Simulation summary

PBEsol run on Ge2HfSiN4O2 (space group P1) finished: mean distance from Hf to its 4 nearest neighbours = 2.005 Å
PBE run on Hf2SnSiO8 (space group Imm2) finished: mean distance from Hf to its 4 nearest neighbours = 2.078 Å
PBEsol run on Zr5HfN6O3 (space group Cm) finished: mean distance from Hf to its 4 nearest neighbours = 2.127 Å, mean distance from Zr to its 4 nearest neighbours = 2.140 Å
LDA run on Y4HfZrSi2O14 (space group Cm) finished: mean distance from Hf to its 4 nearest neighbours = 1.943 Å, mean distance from Zr to its 4 nearest neighbours = 1.959 Å
PBEsol run on Pt3Ni3ZrHf5Ge6 (space group Pmm2) finished: mean distance from Hf to its 4 nearest neighbours = 2.591 Å
PBE run on Hf2GeSi3N8 (space group Pm) finished: mean distance from Hf to its 4 nearest neighbours = 2.011 Å